Simulation summary

In$_2$Ca$_3$O$_6$ in I4/mmm, #139, pressure: 3 GPa | GGA-PBEsol | median optical transition energy 7.061 eV
ZrRbBr$_3$ in P6$_3$/mmc, #194 | rev-vdW-DF2 | theoretical E$_{gap}$ 0.0 eV
alpha-VSr$_2$O$_4$ in I4/mmm, #139 | GGA-PBEsol | formation energy -2.9 eV atom⁻¹
manganese ditelluride in P-3m1, #164 | LDA (remark: doubtful: it includes the strain energy of another functional's geometry) | energy relative to the R-3m phase -7.65 meV per atom
Cu2TiN2 in P-3m1 | GGA-PBEsol | formation energy -0.4 eV atom⁻¹
Ti2Rh4Ni2B in I4/mmm | r²SCAN | mean density of states in a window of roughly ±0.2 eV centred on E$_F$ 0.638 states/eV per atom | isotropic shear modulus μ (Hill approximation) 92.53 GPa | Young's modulus (Voigt–Reuss–Hill average) 245.6 GPa | elastic constant C$_{11}$ 393.4 GPa | elastic constant C$_{12}$ 153.2 GPa | elastic constant C$_{13}$ 177.0 GPa
CoFeSe in P-3m1, #164 | LDA | V/N 14 A^3/atom
CuF3 in C2/m | rev-vdW-DF2 | theoretical E$_{gap}$ 0.6 eV
ordered Zr$_{0.5}$Ti$_{0.5}$N in C2/m, #12 | r²SCAN | mass density 6.431 g/cm3 | average nearest-neighbor distance 2.185 Å
Ti$_2$NbSi$_2$C$_5$ in P3m1, #156 | GGA-PBEsol | minimum optical phonon frequency ω$_{min}$ at the Γ point (imaginary modes negative) 62.99 1/cm
Co$_2$W$_2$NbTa$_3$ in Pmm2, #25, lattice parameters set to Ta$_3$NbW$_2$Ru$_2$ values | PBEsol+DMFT | theoretical E$_{gap}$ 0.0 eV
Al$_5$GaP$_5$As in P3m1, #156, -2.4% (0001) biaxial strain | PET-OMAD-S (machine-learned potential) | V/N 20 A^3/atom
Sr$_2$Ca$_2$AsBiO in I4mm, #107, +1.5% (110) biaxial strain | LDA (VWN) | theoretical E$_g$ (direct) 0.924 eV
Cu$_7$Nb in Fm-3m, #225 | HSE (remark: doubtful) | V/N 13 A^3/atom
FeAl2 in Fddd | PBEsol+DMFT | highest long-lived on-site d-electron moment in the paramagnetic (PM) phase 0.080 Bohr magnetons | highest instantaneous on-site magnetic moment of the d electrons 1.675 Bohr magnetons
GaCsCl$_3$ in Pm-3m, #221 | AM05 | mean density of states in a window of roughly ±0.2 eV centred on E$_F$ 0.179 states/eV per atom
RuFeCa$_3$O$_8$ in R3m, #160 | HSE | magnetization M 0.5 μ_B/atom
Ti4RhCo3 in P4/mmm | TASK | magnetization M 0.4 μ_B/atom
PdFeLa$_2$Ge$_4$ in Amm2, #38, spins antiparallel between neighbouring (100) planes | r²SCAN | mean density of states in a window of roughly ±0.4 eV centred on E$_F$ 0.493 states/eV per atom | largest atomic spin magnetic moment 2.442 Bohr magnetons | energy difference E − E(FM start) -60.53 meV per Fe atom
Al$_5$InP$_6$ in C222, #21, -0.75% (001) biaxial strain | LDA | electron band mass 0.33 m_e
NbCuS$_3$ in R-3, #148 | r²SCAN0 | energy at which optical absorption first reaches 10 per micrometre 1.848 eV | R at 589 nm 53.58 % | refractive index at 589 nm 5.984 | absorption index k at 589 nm 1.671 | refractive index at 193 nm 1.949 | absorption index k at 193 nm 1.785
PtTaS$_4$ in P2/m, #10, pressure: 0.5 GPa | r²SCAN+D3(BJ) | V/N 20 A^3/atom
Ag$_3$La$_3$Sb$_4$ in I-43d, #220, lattice parameters set to La$_3$Au$_3$Sb$_4$ values | evGW@r²SCAN | theoretical E$_{gap}$ 1.0 eV
ordered Ta$_{0.5}$Nb$_{0.5}$C in P2/m, #10, ordered, space group P2/m | GGA-PBEsol | formation energy -0.7 eV atom⁻¹
Zn$_2$RbCl$_5$ in C2, #5 | SOGGA | V/N 27 A^3/atom
LaCrN2 in P3121 | MACE-MPA-0 (machine-learned potential) | formation energy -1.1 eV atom⁻¹
ordered Sn$_{0.125}$Ge$_{0.125}$Si$_{0.75}$ in I-4, #82, -1.2% (100) biaxial strain | GGA-PBEsol (remark: doubtful: the gap is so narrow that the bands may be inverted) | hole effective mass (harmonic mean over directions) 0.187 m_e
Pt$_3$MnLa$_2$As$_4$ in P-4m2, #115, spin-polarized, FM | WC | theoretical E$_{gap}$ 0.0 eV
Ga$_2$BaSe$_4$ in Cccm, #66, +1.5% (010) biaxial strain | SCAN | electron band mass 0.40 m_e
ZrSc$_4$S in C2/c, #15 | MACE-MPA-0 (machine-learned potential) | bulk modulus K 65 GPa
CoAu$_2$GeS$_4$ in Pmn2$_1$, #31, treated as non-magnetic | GGA-PBEsol | mean density of states in a window of roughly ±0.4 eV centred on E$_F$ 0.634 states/eV per atom | relative energy (reference: run with ferromagnetic initial moments) 59.86 meV per Co atom
Co$_2$Ti$_3$ZrGe$_2$ in Pm, #6 | GGA-PBEsol | V/N 15 A^3/atom